Formula	Space group	Case	Method	Result
PbCdSe2	P3m1, No. 156	-	PET-MAD-S 1.6 (machine-learned potential)	volume per atom 34 Å³/atom
TaAs	I4_1md, No. 109	biaxially strained by -0.5% in the (001) plane	DFT (PBE)	strain energy 0.888 meV per atom; avg. in-plane stress (+ = tension) -1.592 GPa